First-principles data

formula; space group; case; experiment; theory; remark; result
WMo3S8; Cm; -; -; HSE06@PBE; -; computed band gap 1.41 eV
Ag; -; (0001) thin film, thickness ≈ 12 Å; -; BLYP; doubtful; density of states N(E) averaged over approximately EF ± 0.2 eV 0.273 states/eV per atom
orthorhombic GeS; Pnma; -; formation enthalpy -69 kJ/mol (298 K); optB88-vdW; doubtful: it includes the strain energy of another functional's geometry; enthalpy of formation -0.45 eV/atom
wurtzite CdS; P63mc; (11-20) surface, 4.2 Å film; -; PW91; doubtful: it includes the strain energy of another functional's geometry; surface energy σ 0.29 J/m^2
NbSSe; -; 2D slab; -; PBEsol; -; "unit-cell edge length a 3.359 Å; mean distance to the closest neighbouring atom 2.500 Å; thickness d from the bottommost to the topmost atom 3.228 Å; mean interatomic distance between selenium and its 3 nearest neighbouring atoms 2.596 Å"
AlBNAs; Cm, #8; -; -; r2SCAN; -; "density of states N(E) averaged over approximately EF ± 0.2 eV 0.198 states/eV per atom; mean Fermi velocity ⟨vF⟩ 9.433 10⁵ m/s"
In₂GaAlN₄; Cm, #8; -; -; PBE; -; mixing enthalpy with respect to Cm Ga₃AlN₄ and Cm In₃AlN₄ 23.70 meV per atom
TiNbGe4; Amm2; (010) surface, 9.3 Å film; -; r2SCAN; -; density of states N(E) averaged over approximately EF ± 0.2 eV 0.517 states/eV per atom
MgInAlO4; R3m; (11-20) surface, 8.2 Å film; -; PBEsol; -; "mean distance to the closest neighbouring atom 1.914 Å; height difference between the highest and lowest nuclei in the film 6.856 Å; shortest nearest-neighbor distance 1.775 Å"
FeSiO₃(001) surface; C2/c, #15; film 7.5 angstroms in thickness; -; PBE0; -; computed band gap 1.99 eV
PbSb2O6-type CaSb₂O₆(112̄0) surface; P3̄1m, #162; film 5.3 angstroms in thickness; -; PBE+D3(BJ); doubtful: it includes the strain energy of another functional's geometry; surface energy σ 1.29 J/m^2
Sr2TiSnO6; I4/m; (100) surface, 5.6 Å film; -; HSEsol; -; computed direct band gap 4.621 eV
Ti₂SiGe; P2₁/m, #11; -; -; PBE; -; density of states N(E) averaged over approximately EF ± 0.4 eV 0.455 states/eV per atom
Ge₂Si; C2/m, #12; neutral vacancy on the Ge sublattice (site 3 of 4), supercell of 36 atoms; -; PBEsol; -; computed electronic gap between occupied and empty levels 0.000 eV
LaSe; -; (001) thin film, thickness ~9 Å, Sc replacing the outermost La atoms; -; PBE; -; WF 3.44 eV
TiTaO₄; I4₁md, #109; Pb dopant on a Ti site, 1 out of 6; -; HSE06; -; "total magnetization of the cell 4 Bohr magnetons; highest spin moment of any atom 0.671 Bohr magnetons"
VN; -; (112̄0) thin film, thickness ~8 Å, Ti replacing the outermost V atoms; -; RPBE; -; net magnetization 0.14 μ_B/atom
InGaTe₂; R3̄m, #166; Cd dopant on an In site, 1 out of 13; -; PBE; -; density of states N(E) averaged over approximately EF ± 0.4 eV 0.397 states/eV per atom
HfZrSnSe6; P3m1; Sb substituting for Se (site 1 of 6), 1 in 24; -; SevenNet-l3i5+D3(BJ) (machine-learned potential); -; energy of substitution 1.08 eV
ScInGa₂Al₂N₆; Cm, #8; -; -; r2SCAN; -; enthalpy of formation -1.05 eV/atom
HfZrN2; P-6m2; O substituting for N, 1 in 18; -; PBE; -; energy of substitution -1.56 eV
W₂Re₂S₄TeSe₃; Pm, #6; -; -; r2SCAN+rVV10; doubtful: it includes the strain energy of another functional's geometry; mixing enthalpy with respect to Pm WReS₂Se₂ and Pm WReS₂Te₂ -0.195 meV per atom
SrPb(010) surface; Cmcm, #63; film 6.2 angstroms in thickness; -; PET-MAD-S 1.6 (machine-learned potential); -; surface energy σ 0.34 J/m^2
LiBeAs; -; (100) thin film, slab thickness of about 9 Å, surface indexed in the ordered cell; -; PBE; -; computed band gap 1.08 eV